Relaxed structures from a DFT study of an ordered monolayer of the thiol C12H10S (R-SH → RS* + H*, R = biphenyl-4-yl, H* on a surface anion) on bare rutile SnO2(110)

They can include metastable forms, forms that only their symmetry keeps from distorting, and reference structures, such as a clean host or a free molecule. Many lattices were held, and may come from another functional. Learned potentials proposed many of the starting structures, and made any amorphous part.

A slab (24 C, 20 H, 32 O, 2 S and 16 Sn atoms), relaxed in rev-vdW-DF2 with the first 24 atoms held:
94
Lattice="5.2423 3.6658 0 -3.8451 5.4987 0 0 0 42" pbc="T T F"
O 0.697 4.582 1
O 3.318 6.415 1
Sn -0.614 3.666 2.164
Sn 2.007 5.498 2.164
O 0.594 1.937 2.285
O 3.216 3.77 2.285
O -1.823 5.394 2.286
O 0.799 7.226 2.286
Sn 2.619 1.833 2.57
Sn 5.24 3.666 2.57
O 0.697 4.582 3.616
O 3.318 6.415 3.616
O 2.619 1.833 4.556
O 5.24 3.666 4.556
Sn 0.696 4.582 5.634
Sn 3.317 6.415 5.634
O 0.139 2.589 5.745
O 2.76 4.421 5.745
O -1.367 4.743 5.744
O 1.254 6.576 5.744
Sn 1.308 0.917 5.898
Sn 3.93 2.749 5.898
O 2.619 1.833 7.166
O 5.24 3.666 7.166
O 0.698 4.58 7.803
O 3.319 6.414 7.802
Sn -0.612 3.664 9.136
Sn 2.009 5.496 9.136
O 0.566 1.978 9.22
O 3.188 3.812 9.218
O -1.79 5.349 9.214
O 0.83 7.181 9.217
Sn -1.224 7.33 9.229
Sn 1.398 9.162 9.229
O 0.702 4.576 10.505
O 3.317 6.418 10.505
O -3.841 5.494 11.298
O -1.222 7.33 11.298
Sn 1.309 0.92 12.583
O 0.139 2.573 12.577
O 2.783 4.41 12.562
Sn 0.687 4.581 12.6
O -1.363 4.759 12.564
Sn 3.32 6.398 12.599
O 1.246 6.571 12.579
Sn 0.094 8.238 12.582
O 5.226 3.681 13.988
O -1.209 7.303 13.988
H 2.178 2.513 14.556
H -3.353 4.84 14.556
S -1.827 3.524 15.061
S 1.468 4.396 15.06
H -0.544 1.022 16.093
H -0.447 6.45 16.097
C 0.636 4.642 16.586
C 3.365 6.321 16.585
C 4.127 5.177 16.886
C -0.18 5.746 16.889
H 1.586 2.877 17.378
H 2.027 7.811 17.38
C 0.97 3.747 17.615
C 2.637 6.936 17.616
C 4.157 4.686 18.188
C -0.629 5.941 18.193
H 4.772 3.808 18.406
H -1.245 6.817 18.411
C 0.535 3.962 18.914
C 2.693 6.452 18.914
C -0.27 5.066 19.239
C 3.457 5.319 19.236
H 0.802 3.237 19.688
H 2.102 6.947 19.689
H 3.91 2.752 20.071
H -2.524 6.37 20.078
C 3.481 4.807 20.621
C -0.741 5.262 20.625
C 3.732 3.449 20.895
C -1.929 5.963 20.901
H 0.911 4.193 21.546
H 3.044 6.724 21.545
C -0.025 4.728 21.716
C 3.226 5.661 21.714
C 3.733 2.965 22.201
C -2.382 6.128 22.208
H 0.548 1.194 22.392
H 0.102 7.41 22.383
C -0.486 4.88 23.023
C 3.211 5.173 23.02
C 3.46 3.821 23.271
C -1.67 5.578 23.276
H 0.092 4.453 23.847
H 3.008 5.862 23.845
H 3.453 3.436 24.294
H -2.032 5.704 24.3

A slab (24 C, 20 H, 32 O, 2 S and 16 Sn atoms), relaxed in rev-vdW-DF2 with the first 24 atoms held:
94
Lattice="5.2423 3.6658 0 -3.8451 5.4987 0 0 0 42" pbc="T T F"
O 0.697 4.582 1
O 3.318 6.415 1
Sn -0.614 3.666 2.164
Sn 2.007 5.498 2.164
O 0.594 1.937 2.285
O 3.216 3.77 2.285
O -1.823 5.394 2.286
O 0.799 7.226 2.286
Sn 2.619 1.833 2.57
Sn 5.24 3.666 2.57
O 0.697 4.582 3.616
O 3.318 6.415 3.616
O 2.619 1.833 4.556
O 5.24 3.666 4.556
Sn 0.696 4.582 5.634
Sn 3.317 6.415 5.634
O 0.139 2.589 5.745
O 2.76 4.421 5.745
O -1.367 4.743 5.744
O 1.254 6.576 5.744
Sn 1.308 0.917 5.898
Sn 3.93 2.749 5.898
O 2.619 1.833 7.166
O 5.24 3.666 7.166
O -1.922 2.749 7.801
O 0.699 4.582 7.801
Sn -0.611 3.665 9.135
Sn 2.01 5.498 9.134
O 0.567 1.979 9.216
O 3.188 3.812 9.218
O -1.79 5.349 9.216
Sn -3.845 5.497 9.228
O 0.831 7.182 9.213
Sn -1.223 7.33 9.228
O -1.923 2.752 10.503
O 0.702 4.579 10.503
O -3.843 5.496 11.296
O -1.221 7.329 11.296
O 0.148 2.568 12.554
Sn -1.903 2.741 12.595
Sn 3.931 2.753 12.579
O 2.776 4.418 12.575
Sn 0.702 4.597 12.595
O -1.36 4.751 12.576
Sn -2.527 6.406 12.58
O 1.244 6.583 12.556
O -0.009 0.026 13.985
O -1.198 7.307 13.985
H 2.143 2.482 14.557
H 1.848 8.486 14.557
S 0.624 3.803 15.05
S 2.568 6.605 15.052
H 4.531 4.56 16.074
H -0.619 6.352 16.064
C 0.593 4.639 16.591
C 3.342 6.291 16.594
C 4.167 5.192 16.887
C -0.154 5.794 16.88
H 1.821 3.075 17.422
H -2.948 4.319 17.42
C -2.322 3.452 17.647
C 1.222 3.961 17.647
C -0.738 1.247 18.209
C -0.302 6.21 18.201
H -0.085 0.394 18.413
H -0.876 7.118 18.401
C -2.007 3.145 18.961
C 1.041 4.366 18.96
C -1.228 2.02 19.282
C 0.253 5.486 19.277
H -2.408 3.778 19.757
H 1.495 3.773 19.758
H 2.029 1.477 20.253
H 0.858 8.732 20.269
C -1.004 1.646 20.693
C -0.025 5.828 20.686
C 4.57 3.99 21.047
C -1.154 6.593 21.035
H -1.42 3.616 21.517
H 1.679 4.761 21.518
C -1.192 2.573 21.741
C 0.777 5.335 21.738
C 4.688 3.605 22.379
C -1.48 6.84 22.365
H 1.489 1.947 22.597
H 1.112 8.074 22.616
C -1.099 2.181 23.075
C 0.436 5.559 23.07
C 4.451 4.524 23.404
C -0.702 6.303 23.393
H -1.262 2.924 23.861
H 1.074 5.152 23.859
H 4.529 4.215 24.449
H -0.97 6.482 24.438

A slab (24 C, 20 H, 32 O, 2 S and 16 Sn atoms), relaxed in rev-vdW-DF2 with the first 24 atoms held:
94
Lattice="5.2423 3.6658 0 -3.8451 5.4987 0 0 0 42" pbc="T T F"
O 0.697 4.582 1
O 3.318 6.415 1
Sn -0.614 3.666 2.164
Sn 2.007 5.498 2.164
O 0.594 1.937 2.285
O 3.216 3.77 2.285
O -1.823 5.394 2.286
O 0.799 7.226 2.286
Sn 2.619 1.833 2.57
Sn 5.24 3.666 2.57
O 0.697 4.582 3.616
O 3.318 6.415 3.616
O 2.619 1.833 4.556
O 5.24 3.666 4.556
Sn 0.696 4.582 5.634
Sn 3.317 6.415 5.634
O 0.139 2.589 5.745
O 2.76 4.421 5.745
O -1.367 4.743 5.744
O 1.254 6.576 5.744
Sn 1.308 0.917 5.898
Sn 3.93 2.749 5.898
O 2.619 1.833 7.166
O 5.24 3.666 7.166
O 0.68 4.605 7.803
O 3.302 6.436 7.803
Sn -0.622 3.674 9.128
Sn 2 5.507 9.13
Sn 2.61 1.845 9.224
O 0.557 1.991 9.185
Sn 5.229 3.68 9.229
O 3.177 3.823 9.186
O -1.801 5.358 9.254
O 0.823 7.193 9.257
O 0.711 4.559 10.501
O 3.333 6.392 10.502
O -0.066 0.095 11.301
O 2.558 1.915 11.291
O -1.395 4.781 12.499
O 1.225 6.615 12.497
Sn 1.287 0.958 12.583
Sn -1.939 2.773 12.585
Sn 3.902 2.779 12.58
Sn 0.685 4.612 12.583
O 0.114 2.616 12.715
O 2.739 4.442 12.686
O 2.585 1.899 13.98
O -3.834 5.492 13.967
H -0.827 6.646 14.532
H 1.871 8.478 14.556
S -0.196 4.851 15.082
S 2.567 6.578 15.085
H 4.315 4.308 15.749
C 3.469 6.132 16.525
C 4.194 4.936 16.629
H 1.614 3.209 16.733
C 0.435 5.017 16.709
H -0.651 6.872 17.004
C 1.225 4.039 17.329
C -0.047 6.092 17.48
H -2.492 4.188 17.6
C -1.951 3.245 17.679
C -0.526 0.875 17.855
H 1.381 9.077 17.917
C 1.472 4.106 18.695
C 0.202 6.145 18.844
C -1.448 2.829 18.903
C -0.717 1.634 19.023
H 2.093 3.332 19.152
H -2.356 5.604 19.441
H -0.214 6.976 19.419
C 0.951 5.144 19.494
H -1.603 3.458 19.781
C -0.152 1.211 20.32
C -2.84 5.908 20.371
C 1.166 5.19 20.956
H 1.656 3.083 21.164
H 0.761 7.319 21.161
C -0.717 1.623 21.541
H 3.625 5.905 21.546
H -1.364 4.928 21.603
C -2.269 5.539 21.587
C 1.52 4.036 21.68
C 0.998 6.388 21.68
C -0.15 1.248 22.758
C -2.843 5.961 22.789
C 1.681 4.072 23.064
C 1.15 6.421 23.065
H 1.956 3.157 23.593
H 1.011 7.367 23.593
H -0.614 1.586 23.688
H -2.386 5.677 23.741
C 1.489 5.262 23.767
H 1.609 5.289 24.853

A slab (24 C, 20 H, 48 O, 2 S and 24 Sn atoms), relaxed in rev-vdW-DF2 with the first 36 atoms held:
118
Lattice="-9.0874 1.8329 0 1.2239 -7.3316 0 0 0 42" pbc="T T F"
O -0.701 -4.583 1
O -7.167 -0.917 1
O -4.546 0.916 1
Sn -2.011 -5.499 2.164
Sn 0.61 -3.666 2.164
Sn -5.856 0 2.164
O -5.841 -5.604 2.286
O -3.22 -3.771 2.286
O -7.269 -3.562 2.285
O -0.599 -1.938 2.286
O -4.648 -1.729 2.285
O -2.027 0.104 2.285
Sn -5.245 -3.666 2.57
Sn -2.623 -1.833 2.57
Sn -0.002 0 2.57
O -0.701 -4.583 3.616
O -7.167 -0.917 3.616
O -4.546 0.916 3.616
O -5.245 -3.666 4.556
O -2.624 -1.833 4.556
O -0.003 0 4.556
Sn -0.701 -4.582 5.634
Sn -7.167 -0.917 5.634
Sn -4.546 0.916 5.634
O -1.258 -6.576 5.745
O -2.765 -4.422 5.744
O -7.725 -2.91 5.745
O -0.144 -2.589 5.744
O -5.103 -1.077 5.745
O -6.61 1.077 5.744
Sn -6.555 -4.582 5.898
Sn -3.934 -2.749 5.898
Sn -1.313 -0.916 5.898
O -5.245 -3.666 7.166
O -2.623 -1.833 7.166
O -0.002 0 7.166
O -7.151 -0.939 7.749
O -3.276 -6.419 7.787
O -0.717 -4.626 7.787
Sn 0.597 -3.691 9.048
O -5.804 -5.664 9.131
Sn -5.827 0.005 9.061
Sn -2.007 -5.511 9.189
O -3.176 -3.826 9.157
Sn -5.234 -3.684 9.234
O -7.299 -3.527 9.204
O -0.563 -1.993 9.179
O -4.671 -1.691 9.212
Sn -2.617 -1.852 9.261
O -2.049 0.133 9.267
Sn -9.075 1.82 9.253
O -7.196 -0.887 10.346
O -0.686 -4.549 10.502
O -4.58 0.918 10.509
O -5.191 -3.768 11.258
O -2.574 -1.957 11.334
O -9.015 1.781 11.323
Sn -7.138 -0.946 12.333
O -1.239 -6.628 12.508
O -7.664 -2.889 12.488
O -5.118 -1.132 12.461
Sn -0.661 -4.614 12.616
Sn -1.285 -0.952 12.6
Sn -6.493 -4.591 12.667
O -2.729 -4.477 12.673
Sn -3.957 -2.834 12.659
O -0.061 -2.598 12.737
Sn -4.536 0.877 12.654
O -6.631 0.984 12.653
O -5.261 -3.666 13.943
O -2.619 -1.843 13.983
O -9.08 1.815 13.994
H 0.773 -6.648 14.564
H -3.135 -1.182 14.554
S -0.479 -5.066 15.08
S -4.74 0.075 15.08
H -4.507 -4.549 15.617
C 0.263 -3.703 15.932
H -1.584 -2.597 15.925
H -6.841 -2.734 16.109
C -0.557 -2.622 16.289
C -3.2 -6.1 16.38
C -3.82 -4.846 16.413
C -7.508 -1.922 16.415
C -0.086 -1.633 17.139
C -7.052 -0.93 17.285
C -2.33 -6.464 17.42
C -3.502 -3.945 17.422
H -3.953 -2.948 17.387
H -0.764 -0.833 17.448
H -3.09 -0.124 17.422
H -6.022 -0.98 17.648
C -7.875 0.142 17.678
H -7.453 -4.584 17.878
C -2.033 -5.558 18.433
C -2.584 -4.261 18.44
C -6.769 -4.889 18.676
C -7.445 1.146 18.672
H -1.352 -5.87 19.229
H -4.007 -2.095 19.319
C -2.178 -3.251 19.438
H -6.875 -2.97 19.647
C -6.438 -3.973 19.672
H -6.097 -0.19 19.712
C -6.529 0.815 19.685
H -0.233 -4.129 19.799
C -3.011 -2.163 19.762
C -0.919 -3.319 20.062
C -4.971 -5.6 20.681
C -5.545 -4.327 20.688
C -2.598 -1.183 20.664
H -3.265 -0.35 20.9
C -0.508 -2.345 20.968
C -1.342 -1.267 21.272
H -8.605 -0.58 21.425
H -4.263 -5.884 21.464
H -5.286 -3.612 21.471
H -1.014 -0.498 21.974

A slab (24 C, 20 H, 48 O, 2 S and 24 Sn atoms), relaxed in rev-vdW-DF2 with the first 36 atoms held:
118
Lattice="7.8635 5.4987 0 -3.8451 5.4987 0 0 0 42" pbc="T T F"
O 0.697 4.582 1
O 3.318 6.415 1
O 5.939 8.248 1
Sn -0.614 3.666 2.164
Sn 2.007 5.498 2.164
Sn 4.628 7.331 2.164
O 0.594 1.937 2.285
O 3.216 3.77 2.285
O -1.823 5.394 2.286
O 5.837 5.603 2.285
O 0.799 7.226 2.286
O 3.42 9.059 2.286
Sn 2.619 1.833 2.57
Sn 5.24 3.666 2.57
Sn 7.861 5.499 2.57
O 0.697 4.582 3.616
O 3.318 6.415 3.616
O 5.939 8.248 3.616
O 2.619 1.833 4.556
O 5.24 3.666 4.556
O 7.861 5.499 4.556
Sn 0.696 4.582 5.634
Sn 3.317 6.415 5.634
Sn 5.939 8.248 5.634
O 0.139 2.589 5.745
O 2.76 4.421 5.745
O -1.367 4.743 5.744
O 5.381 6.254 5.745
O 1.254 6.576 5.744
O 3.875 8.409 5.744
Sn 1.308 0.917 5.898
Sn 3.929 2.749 5.898
Sn 6.551 4.582 5.898
O 2.619 1.833 7.166
O 5.24 3.666 7.166
O 7.861 5.499 7.166
O 0.693 4.582 7.744
O 3.351 6.439 7.784
O 5.907 8.23 7.783
Sn 2.025 5.515 9.043
Sn -0.634 3.647 9.059
Sn 2.619 1.837 9.234
O 0.557 1.979 9.157
O 3.188 3.826 9.164
O -1.787 5.343 9.177
O 5.812 5.643 9.238
O 0.837 7.184 9.167
Sn 4.634 7.331 9.179
O 3.448 9.016 9.245
Sn 5.235 3.663 9.263
Sn -3.837 5.499 9.262
O 0.711 4.573 10.337
O -1.906 2.757 10.502
O 3.298 6.4 10.496
O 2.615 1.858 11.257
O 5.195 3.649 11.341
O -3.801 5.521 11.334
Sn 0.696 4.576 12.328
O 0.191 2.623 12.492
O 1.2 6.527 12.495
Sn -1.899 2.74 12.64
Sn 6.552 4.593 12.587
O -1.317 4.739 12.565
O 5.361 6.244 12.59
Sn 3.286 6.42 12.603
O 3.907 8.439 12.629
Sn 3.87 2.718 12.693
O 2.702 4.423 12.676
Sn -2.462 6.442 12.678
O -0.007 0.009 13.993
O 5.253 3.676 14.001
O -1.211 7.308 13.983
H -0.433 0.752 14.542
H 1.893 8.453 14.535
S -1.024 2.718 15.06
S 3.06 6.825 15.062
H 3.734 4.136 15.853
C 2.12 5.571 15.88
H 0.312 6.758 16.048
H -2.951 4.624 16.136
C 2.742 4.368 16.249
C 0.84 5.861 16.382
C 5.656 8.107 16.36
C 4.82 9.184 16.686
H 6.218 6.083 16.851
C 2.122 3.506 17.145
C 5.561 6.92 17.1
C 0.244 5.004 17.301
H 2.645 2.592 17.437
C 0.88 3.823 17.728
H -0.751 5.247 17.681
C 3.836 9.024 17.656
H 3.176 9.863 17.885
H 1.25 1.134 18.099
C 4.591 6.776 18.082
C 3.671 7.808 18.347
H 1.231 9.012 18.29
H 4.497 5.819 18.6
C 0.592 1.585 18.848
C 0.279 2.955 18.764
C 1.338 8.307 19.12
C 2.544 7.599 19.28
C -0.612 3.484 19.718
H -0.844 4.552 19.706
C 0.049 0.781 19.849
H 3.169 3.143 19.82
H -3.537 5.218 19.891
C 0.254 8.086 19.968
C 2.621 6.655 20.321
H 3.55 6.104 20.486
C -1.175 2.675 20.703
C -0.844 1.32 20.778
C 0.344 7.136 20.989
C 1.532 6.422 21.16
H -1.868 3.11 21.428
H 6.585 6.185 21.556
H -0.512 6.953 21.644
H 1.614 5.678 21.956

A slab (24 C, 20 H, 48 O, 2 S and 24 Sn atoms), relaxed in rev-vdW-DF2 with the first 36 atoms held:
118
Lattice="-9.0874 1.8329 0 1.2239 -7.3316 0 0 0 42" pbc="T T F"
O -0.701 -4.583 1
O -7.167 -0.917 1
O -4.546 0.916 1
Sn -2.011 -5.499 2.164
Sn 0.61 -3.666 2.164
Sn -5.856 0 2.164
O -5.841 -5.604 2.286
O -3.22 -3.771 2.286
O -7.269 -3.562 2.285
O -0.599 -1.938 2.286
O -4.648 -1.729 2.285
O -2.027 0.104 2.285
Sn -5.245 -3.666 2.57
Sn -2.623 -1.833 2.57
Sn -0.002 0 2.57
O -0.701 -4.583 3.616
O -7.167 -0.917 3.616
O -4.546 0.916 3.616
O -5.245 -3.666 4.556
O -2.624 -1.833 4.556
O -0.003 0 4.556
Sn -0.701 -4.582 5.634
Sn -7.167 -0.917 5.634
Sn -4.546 0.916 5.634
O -1.258 -6.576 5.745
O -2.765 -4.422 5.744
O -7.725 -2.91 5.745
O -0.144 -2.589 5.744
O -5.103 -1.077 5.745
O -6.61 1.077 5.744
Sn -6.555 -4.582 5.898
Sn -3.934 -2.749 5.898
Sn -1.313 -0.916 5.898
O -5.245 -3.666 7.166
O -2.623 -1.833 7.166
O -0.002 0 7.166
O -3.276 -6.417 7.79
O -0.716 -4.627 7.788
O -7.151 -0.93 7.75
Sn 0.599 -3.687 9.041
O -5.802 -5.66 9.135
Sn -5.825 0.01 9.063
Sn -2.009 -5.511 9.19
O -3.175 -3.824 9.162
Sn -5.233 -3.681 9.236
O -7.298 -3.523 9.204
O -0.563 -1.991 9.184
O -4.671 -1.687 9.213
Sn -9.074 1.823 9.247
Sn -2.617 -1.85 9.259
O -2.049 0.135 9.271
O -7.189 -0.888 10.347
O -0.685 -4.543 10.497
O -4.582 0.922 10.52
O -5.186 -3.757 11.263
O -2.583 -1.952 11.338
O -9.015 1.79 11.319
Sn -7.131 -0.944 12.331
O -1.241 -6.615 12.502
O -7.66 -2.885 12.483
O -5.115 -1.122 12.508
Sn -0.651 -4.603 12.597
Sn -1.29 -0.944 12.587
Sn -6.495 -4.589 12.667
O -2.715 -4.465 12.697
Sn -3.954 -2.828 12.676
O -0.057 -2.588 12.72
Sn -4.536 0.89 12.673
O -6.635 0.987 12.668
O -5.263 -3.671 13.943
O -2.593 -1.841 14.002
O -0.023 -0.001 13.997
H 0.671 -6.618 14.505
H -3.091 -1.184 14.586
S -0.485 -5.047 15.072
S -4.722 0.157 15.133
H 0.18 -2.141 15.364
H -4.366 -4.379 15.554
C -8.335 -2.316 15.953
C -8.286 -0.916 16.025
C -3.646 -4.66 16.326
C -3.118 -5.957 16.364
H -7.513 -4.159 16.744
C -7.509 -3.067 16.81
C -7.474 -0.294 16.97
H -7.438 0.798 16.983
C -3.188 -3.702 17.228
H -3.579 -2.681 17.152
C -2.246 -6.313 17.406
H -1.543 -1.516 17.515
H -3.086 0 17.468
C -6.739 -2.436 17.778
C -6.722 -1.033 17.906
C -2.243 -4.02 18.219
C -1.828 -5.36 18.325
H -6.16 -3.057 18.467
C -1.368 -1.708 18.577
H 0.665 -7.076 18.948
H -5.882 -5.863 18.927
C -5.977 -0.379 19.003
H -1.118 -5.645 19.104
C -1.668 -2.98 19.095
H -4.626 -2.044 19.367
C -0.798 -0.721 19.379
C -6.303 0.924 19.426
C -4.943 -1.049 19.687
C -1.364 -3.235 20.445
C -4.419 -5.81 20.495
C -0.509 -0.986 20.72
H -4.696 -4.798 20.805
C -4.282 -0.453 20.759
H -1.596 -4.214 20.87
C -0.793 -2.247 21.248
C -4.635 0.833 21.175
H -3.476 -0.993 21.26
H -0.05 -0.217 21.346
H -2.902 -6.036 22.024
H -0.567 -2.464 22.295

A slab (12 C, 10 H, 32 O, 1 S and 16 Sn atoms), relaxed in rev-vdW-DF2 with the first 24 atoms held:
71
Lattice="-6.4663 3.6658 0 -5.2423 -3.6658 0 0 0 42" pbc="T T F"
O -7.167 -0.917 1
O -4.546 0.916 1
Sn -5.856 0 2.164
Sn -3.235 1.833 2.164
O -4.648 -1.729 2.285
O -9.686 -0.105 2.286
O -2.027 0.104 2.285
O -7.065 1.728 2.286
Sn -2.623 -1.833 2.57
Sn -0.002 0 2.57
O -7.167 -0.917 3.616
O -4.546 0.916 3.616
O -2.624 -1.833 4.556
O -0.003 0 4.556
Sn -7.167 -0.917 5.634
Sn -4.546 0.916 5.634
O -5.103 -1.077 5.745
O -9.231 -0.756 5.744
O -2.482 0.756 5.745
O -6.61 1.077 5.744
Sn -3.934 -2.749 5.898
Sn -1.313 -0.916 5.898
O -2.623 -1.833 7.166
O -0.002 0 7.166
O -7.183 -0.894 7.765
O -4.551 0.924 7.769
Sn -5.85 0.019 9.077
Sn -3.254 1.831 9.078
Sn -2.632 -1.821 9.247
O -4.691 -1.673 9.172
O -9.663 -0.149 9.223
O -2.061 0.163 9.176
O -7.032 1.694 9.225
Sn -5.252 -3.652 9.282
O -7.159 -0.927 10.377
O -4.536 0.901 10.5
O -2.682 -1.755 11.285
O -5.265 -3.62 11.37
Sn -7.194 -0.874 12.364
O -9.201 -0.723 12.598
Sn -4.552 0.921 12.624
O -6.648 1.067 12.552
Sn -3.92 -2.693 12.703
O -5.201 -1.067 12.723
Sn -1.367 -0.905 12.69
O -2.454 0.851 12.679
O -2.648 -1.781 13.97
O -6.452 3.632 14.04
H -5.955 2.927 14.569
S -4.637 1.329 15.11
C -5.607 0.038 15.823
H -7.484 1.139 15.806
H -3.937 -1.325 15.932
C -6.962 0.238 16.14
C -4.983 -1.16 16.203
C -5.688 -2.114 16.923
C -7.653 -0.725 16.868
H -8.708 -0.547 17.085
H -5.161 -3.02 17.232
C -7.034 -1.921 17.291
H -7.643 2.759 17.631
C -2.523 0.737 18.089
C -2.062 -0.592 18.189
C -3.7 1.069 18.79
H -4.088 2.089 18.752
C -2.728 -1.532 18.972
H -8.804 1.115 19.033
C -4.376 0.125 19.559
C -3.892 -1.181 19.661
H -5.288 0.412 20.088
H -4.421 -1.92 20.266

A slab (12 C, 10 H, 32 O, 1 S and 16 Sn atoms), relaxed in rev-vdW-DF2 with the first 24 atoms held:
71
Lattice="5.2423 3.6658 0 -3.8451 5.4987 0 0 0 42" pbc="T T F"
O 0.697 4.582 1
O 3.318 6.415 1
Sn -0.614 3.666 2.164
Sn 2.007 5.498 2.164
O 0.594 1.937 2.285
O 3.216 3.77 2.285
O -1.823 5.394 2.286
O 0.799 7.226 2.286
Sn 2.619 1.833 2.57
Sn 5.24 3.666 2.57
O 0.697 4.582 3.616
O 3.318 6.415 3.616
O 2.619 1.833 4.556
O 5.24 3.666 4.556
Sn 0.696 4.582 5.634
Sn 3.317 6.415 5.634
O 0.139 2.589 5.745
O 2.76 4.421 5.745
O -1.367 4.743 5.744
O 1.254 6.576 5.744
Sn 1.308 0.917 5.898
Sn 3.93 2.749 5.898
O 2.619 1.833 7.166
O 5.24 3.666 7.166
O 0.68 4.604 7.766
O 3.306 6.434 7.769
Sn -0.606 3.684 9.078
Sn 1.987 5.496 9.074
O 0.566 2 9.171
Sn 5.229 3.682 9.238
O 3.167 3.819 9.165
O -1.791 5.357 9.235
O 0.825 7.185 9.234
Sn 2.613 1.844 9.287
O 3.339 6.38 10.381
O 0.708 4.57 10.492
O 5.175 3.754 11.273
O 2.583 1.894 11.385
Sn 3.312 6.419 12.37
O -1.412 4.714 12.511
Sn 0.667 4.613 12.612
O 1.295 6.605 12.572
Sn 1.25 0.905 12.684
O 0.081 2.619 12.722
Sn 3.96 2.808 12.703
O 2.75 4.487 12.716
O -3.816 5.468 13.977
O -1.222 7.325 14.03
H -0.729 6.621 14.574
S 0.512 5.043 15.126
H 1.036 2.279 15.605
C -0.499 3.773 15.823
C 0.036 2.488 15.985
H -2.239 5.021 16.161
C -1.786 4.041 16.326
C -0.68 1.507 16.65
H -0.224 0.525 16.772
H 3.622 2.731 16.952
C 2.751 6.719 17.006
C 3.289 5.425 17.192
H 1.749 6.948 17.375
C 2.895 3.004 17.721
C 2.573 4.363 17.925
H -1.316 6.449 18.262
C 2.264 1.996 18.445
C 1.562 4.662 18.859
H 1.296 5.703 19.056
C 1.268 2.313 19.372
C 0.914 3.651 19.566
H 0.76 1.523 19.93
H 0.133 3.911 20.285

A slab (12 C, 10 H, 32 O, 1 S and 16 Sn atoms), relaxed in rev-vdW-DF2 with the first 24 atoms held:
71
Lattice="-6.4663 3.6658 0 -5.2423 -3.6658 0 0 0 42" pbc="T T F"
O -7.167 -0.917 1
O -4.546 0.916 1
Sn -5.856 0 2.164
Sn -3.235 1.833 2.164
O -4.648 -1.729 2.285
O -9.686 -0.105 2.286
O -2.027 0.104 2.285
O -7.065 1.728 2.286
Sn -2.623 -1.833 2.57
Sn -0.002 0 2.57
O -7.167 -0.917 3.616
O -4.546 0.916 3.616
O -2.624 -1.833 4.556
O -0.003 0 4.556
Sn -7.167 -0.917 5.634
Sn -4.546 0.916 5.634
O -5.103 -1.077 5.745
O -9.231 -0.756 5.744
O -2.482 0.756 5.745
O -6.61 1.077 5.744
Sn -3.934 -2.749 5.898
Sn -1.313 -0.916 5.898
O -2.623 -1.833 7.166
O -0.002 0 7.166
O -7.152 -0.94 7.765
O -4.541 0.907 7.769
Sn -5.837 -0.001 9.077
Sn -3.244 1.815 9.077
O -4.67 -1.687 9.224
O -9.643 -0.159 9.175
O -2.061 0.14 9.224
O -7.029 1.667 9.171
Sn -6.461 3.652 9.247
Sn -9.08 1.819 9.283
O -7.175 -0.907 10.376
O -4.557 0.93 10.499
O -6.419 3.58 11.286
O -9.057 1.793 11.37
Sn -7.14 -0.961 12.363
O -5.129 -1.115 12.55
O -2.444 0.767 12.599
Sn -4.547 0.903 12.625
O -9.135 -0.768 12.681
Sn -10.411 0.856 12.692
O -6.636 0.977 12.72
Sn -7.724 2.738 12.704
O -2.649 -1.813 14.042
O -6.432 3.62 13.971
H -3.142 -1.106 14.573
S -4.19 0.68 15.113
H -5.366 -1.925 15.802
C -5.736 0.22 15.831
H -6.422 2.264 15.955
C -6.024 -1.12 16.144
C -6.634 1.225 16.222
C -7.163 -1.431 16.879
C -7.77 0.899 16.952
H -2.126 1.185 17.094
C -8.06 -0.431 17.315
H -8.428 1.709 17.274
H -3.877 -2.614 17.632
C -9.252 -0.762 18.123
C -10.346 0.124 18.208
H -3.259 0.992 18.825
C -4.092 1.699 18.848
H -5.815 -3.123 19.049
C -6.211 3.495 19
C -5.206 1.396 19.627
C -6.271 2.296 19.714
H -5.24 0.453 20.178
H -7.143 2.059 20.327
